* InZr2ScN (space group P4/mmm), neutral missing Zr atom (VZr), 30 atoms per supercell: r²SCAN DOS near EF (about ±0.4 eV) 0.539 states/eV per atom
* In2Pt9W (space group P4/mmm): GGA-PBEsol DOS near EF (about ±0.4 eV) 0.521 states/eV per atom, GH 87.43 GPa, polycrystalline Young's modulus (Hill) 234.4 GPa, elastic stiffness c11 337.2 GPa, elastic stiffness c12 209.7 GPa, elastic stiffness c13 197.7 GPa
* Co2IrNb (space group P4/mmm): r²SCAN DOS near EF (about ±0.4 eV) 0.737 states/eV per atom
* TiIr2Ga (space group P4/mmm): r2SCAN+SOC DOS near EF (about ±0.4 eV) 0.485 states/eV per atom
* Cu3Ag2 (space group P42/m): r²SCAN DOS near EF (about ±0.4 eV) 0.274 states/eV per atom
* AlTaTiN (space group P-6m2): MVS DOS near EF (about ±0.4 eV) 0.409 states/eV per atom
* Sr2CaRuO6 (space group P21/c), Bi substituting for Ru, 1 in 4: HSE DOS near EF (about ±0.4 eV) 0.104 states/eV per atom, spin polarisation in the vicinity of the Fermi level 93.39 %, total spin moment ms of the cell 5 μ_B, largest single-site spin moment (m_max) 1.152 μ_B
* In4N2AsSb (space group Pmm2): r²SCAN DOS near EF (about ±0.4 eV) 0.187 states/eV per atom
* PtPbAsO6 (space group P312), neutral Cu interstitial, 27-atom cell: r2SCAN+rVV10 DOS near EF (about ±0.4 eV) 0.257 states/eV per atom, spin polarisation in the vicinity of the Fermi level -26.44 %, total spin moment ms of the cell 0.897 μ_B, largest single-site spin moment (m_max) 0.431 μ_B
* NiIn4Ag (space group P4/mmm): r²SCAN DOS near EF (about ±0.4 eV) 0.443 states/eV per atom
* V2Mo2S5Se3 (space group P1), Sc substitutional on Mo (Sc_Mo) (next to 3 S and 3 Se), 1 in every 4 substituted: r2SCAN+D3(BJ)-ATM (remark: doubtful: the cells may be in different spin or electronic states, so their differences needn't come from the stated change) DOS near EF (about ±0.4 eV) 0.420 states/eV per atom
* IrCa2O4 (space group Cmmm), neutral missing Ca atom (VCa), 28 atoms per supercell: r²SCAN DOS near EF (about ±0.4 eV) 0.493 states/eV per atom
* luzonite Cu3AsS4, Bi substitutional on S (BiS), 1 in every 16 substituted: mBEEF DOS near EF (about ±0.4 eV) 0.284 states/eV per atom
* PdRh3Y4 (space group P4/mmm): r2SCAN+SOC DOS near EF (about ±0.4 eV) 0.492 states/eV per atom
* gamma2-Al8Mn5, Ag substitutional on Mn (AgMn) (next to 6 Al and 6 Mn), 1 in every 10 substituted: optB88-vdW DOS near EF (about ±0.4 eV) 0.722 states/eV per atom, spin polarisation in the vicinity of the Fermi level -14.89 %, largest single-site spin moment (m_max) 2.717 μ_B
* WLuSr2O6 (space group C2/m), neutral native Sr interstitial (Sr_i), 30 atoms per supercell: GGA-PBEsol DOS near EF (about ±0.4 eV) 0.402 states/eV per atom
* BiAg4Ba2As3 (space group P-4m2), neutral missing Ag atom (VAg) (site 1 of 3), 30 atoms per supercell: HSEsol DOS near EF (about ±0.4 eV) 0.290 states/eV per atom
* VHf3C4 (space group Pm-3m), Ti substitutional on Hf (Ti_Hf), 1 in every 12 substituted: r2SCAN+SOC DOS near EF (about ±0.4 eV) 0.330 states/eV per atom
* nickel trialuminide (space group Pmmm), Ga substitutional on Al (GaAl) (next to 10 Al and 2 Ni), 1 in every 24 substituted: GGA-PBEsol DOS near EF (about ±0.4 eV) 0.375 states/eV per atom
* Al3MoSc2 (space group R-3m), Hf substitutional on Sc (HfSc), 1 in every 16 substituted: rev-vdW-DF2 DOS near EF (about ±0.4 eV) 0.750 states/eV per atom
* PtMn (space group P4/mmm), Ag substituting for Mn, 1 in 16: GGA-PBEsol DOS near EF (about ±0.4 eV) 0.628 states/eV per atom, spin polarisation in the vicinity of the Fermi level 5.50 %, total spin moment ms of the cell 3.672 μ_B, largest single-site spin moment (m_max) 3.605 μ_B
* Sr6AgCu (space group P-31c), Cd substituting for Ag, 1 in 4: r2SCAN+SOC DOS near EF (about ±0.4 eV) 0.925 states/eV per atom
* SnGaMg14 (space group Amm2), neutral native Mg interstitial (Mg_i), 32 atoms per supercell: GGA-PBEsol DOS near EF (about ±0.4 eV) 0.396 states/eV per atom
* LuRhSn (space group P31m), Cu substituting for Rh (next to 6 Lu and 3 Sn), 1 in 9: r²SCAN DOS near EF (about ±0.4 eV) 0.443 states/eV per atom
* ZnCu3Y4 (space group P4/mmm): r²SCAN DOS near EF (about ±0.4 eV) 0.647 states/eV per atom
* BiY4As2Se (space group P2/m), neutral Se-on-As antisite defect (SeAs) (site 2 of 2), 32 atoms per supercell: GGA-PBEsol DOS near EF (about ±0.4 eV) 0.296 states/eV per atom
* HfIrPtNi (space group Pmmm): optPBE-vdW DOS near EF (about ±0.4 eV) 0.673 states/eV per atom, spin polarisation in the vicinity of the Fermi level -7.05 %, largest single-site spin moment (m_max) 0.177 μ_B
* CaSr4B3N6 (space group Im-3m): AM05 DOS near EF (about ±0.4 eV) 0.402 states/eV per atom
* Bi2Pd3S2 (space group I213), W substitutional on Bi (WBi), 1 in every 8 substituted: r²SCAN DOS near EF (about ±0.4 eV) 0.446 states/eV per atom
* AuNiMn6Ta4 (space group P-3m1): HSEsol DOS near EF (about ±0.4 eV) 0.542 states/eV per atom, mixing energy relative to Ta2Mn3Au and Ta2Mn3Ni in the P63/mmc structure 6.666 meV per atom
* TaNbW2Se8 (space group P3m1), neutral Se vacancy (site 2 of 8), 36-atom cell: r²SCAN DOS near EF (about ±0.4 eV) 0.385 states/eV per atom
* Pd6CuAs (space group C2/m), Zn substituting for Cu, 1 in 4: r²SCAN DOS near EF (about ±0.4 eV) 0.636 states/eV per atom